{"compound": "amorphous InGaO_x (In/Ga = 3/1)", "system": "O atom (bonded to 2 In and 1 Ga at 1.80 to 2.30 Å), defect-free, quenched sample 5", "method": "HSE06 on r2SCAN geometries", "remark": "such values missed their lab check; a learned potential made the glass", "¹⁷O quadrupolar coupling constant C_Q [MHz]": 4.34}
{"compound": "bixbyite indium oxide", "system": "O–Hf complex (Oᵢ–Hf_In), charge 0, spin 1/2, on the In site with 6 O at a mean 2.19 Å, about C1 symmetry, nucleus: O with 3 In at 2.11 to 2.23 Å and 1 Hf at 2.16 Å, 2.49 Å from the atom with the most spin", "method": "HSE06", "remark": "this charge is never the stable one", "smallest-magnitude principal value of the ¹⁷O hyperfine tensor [MHz]": -2.45, "intermediate-magnitude principal value of the ¹⁷O hyperfine tensor [MHz]": -2.70, "largest-magnitude principal value of the ¹⁷O hyperfine tensor [MHz]": -15.5, "core-polarisation term of the isotropic ¹⁷O HFCC [MHz]": 3.38}
{"compound": "Ru(0001), with a quarter layer of O in hcp hollows (2×2)", "system": "band of the rock of CH3 bonded to N (mixed with the antisymmetric deformation of CH3 bonded to N; the higher in wavenumber of 2 such; 4 modes per cell) at the reacting site after the step Ti(NMe2)4 → Ti(NMe2)3* + NMe2*, 1.0 nm² cell", "method": "rev-vdW-DF2", "remark": "not checked against measurements; the product may have lower forms", "IR intensity per cell with the field normal to the surface [km/mol]": 5.4}
{"compound": "zinc oxide", "system": "Li–Ag complex (LiZn–AgZn), charge 0, spin 1, about Cs symmetry, nucleus: O with 3 Zn at 1.95 to 1.99 Å and 1 Ag at 2.12 Å, 2.12 Å from the atom with the most spin, mean of 2 alike", "method": "r2SCAN on HSE06 geometries", "¹⁷O quadrupolar coupling constant CQ [MHz]": -1.51, "N↑ − N↓ in the atom's Voronoi cell [electrons]": 0.157}
{"compound": "non-crystalline In–Ga–Zn oxide with [In]:[Ga]:[Zn] = 1:2:1", "system": "Ga atom (bonded to 4 O; 3.84 Å from the defect) at interstitial H (charge +1; as a hydroxyl; nearest metals Zn at 2.4 Å, Ga at 2.5 Å, In at 2.7 Å, Zn at 2.8 Å and Zn at 2.9 Å)", "method": "HSE06 on r2SCAN geometries", "remark": "such values missed their lab check; a learned potential made the glass", "⁷¹Ga C_Q [MHz]": 19.9}
{"compound": "aluminum", "space_group": "Fm-3m", "system": "I interstitial (Iᵢ), most stable site, I takes a site of Al and pushes that atom out, I next to 13 Al, host Al displaced off the lattice sites, I taken from HI with release of H2", "method": "PBEsol on rescaled r2SCAN geometries", "remark": "not checked against measurements; the small cell strains the interstitial, raising its energy", "solution energy without ZPE correction [eV]": 5.30, "E_sol incl. r2SCAN ZPE [eV]": 5.31}
{"compound": "a single Co adatom at a B step (with a triangular microfacet) of Ni(111)", "method": "transition-state theory on r2SCAN+rVV10 with RPBE's prefactor", "remark": "this method missed its lab check on barriers; the adatom is metastable, as it's lower once it enters or rearranges the surface; only a scale, as the barrier is under 3 kT", "adatom jump rate per path on the terrace at 100 °C [s⁻¹]": 2.2e+11, "adatom jump rate per path on the terrace at 250 °C [s⁻¹]": 4.5e+11, "adatom jump rate per path on the terrace at 400 °C [s⁻¹]": 6.6e+11}
{"compound": "Cl at the symmetric Σ9 (114)[1-10] tilt GB in Rh (fcc)", "system": "substituting for Rh, 3.26 solute atoms per nm²", "method": "r2SCAN + Landauer transport", "remark": "this method missed its lab check on pure metals' clean boundaries; the solute changed the boundary's structure; may not be converged; the boundary changed form in its last relaxation", "RA_doped − RA_clean [fΩ m²]": 0.112, "specific resistance (resistance × area) [fΩ m²]": 0.522, "average electron reflection coefficient [%]": 55.3, "specific Landauer conductance (per unit area) [×10¹⁵ S/m²]": 1.059}
{"compound": "InGaZnO4", "space_group": "P2/m", "system": "Li on Zn's site next to Mg on Zn's site, Ga and Zn ordered in rows, charge 0, spin 1/2, about C1 symmetry, nucleus: O with 1 Ga at 1.91 Å, 1 Li at 2.03 Å and 1 Zn at 2.03 Å, with the most spin", "method": "r2SCAN on HSE06 geometries", "¹⁷O quadrupolar coupling constant CQ [MHz]": -11.4, "N↑ − N↓ in the atom's Voronoi cell [electrons]": 0.734}
{"compound": "SiHCl₃ on the Si-terminated (110) surface of Mo₃Si precovered with 11.8 N/nm²", "system": "1.35 nm² cell", "method": "RPBE//rev-vdW-DF2", "remark": "the same calculation in rev-vdW-DF2 missed its lab check on clean surfaces; the surface itself rearranges; the layer rearranges into a lower form than its reference; may include a further rebuilding of the surface", "adsorption energy E_ads (negative = bound) [eV]": 0.26}
{"compound": "gallium nitride", "system": "substitutional Cd on the Ga site (CdGa), charge 0, spin 1/2, about Cs symmetry, nucleus: N with 3 Ga at 1.94 to 1.95 Å and 1 Cd at 2.26 Å, with the most spin", "method": "HSE06", "Np↑ − Np↓ in the atom's PAW sphere [electrons]": 0.377}
{"compound": "Na adatom on bare TiN(100)", "method": "transition-state theory on r2SCAN+rVV10", "remark": "this method missed its lab check on barriers; the program warned about an electronic state; only a scale, as the barrier is under 3 kT", "Γ_hop per path in the easiest direction at 250 °C [s⁻¹]": 1.1e+11, "Γ_hop per path in the easiest direction at 400 °C [s⁻¹]": 2.1e+11}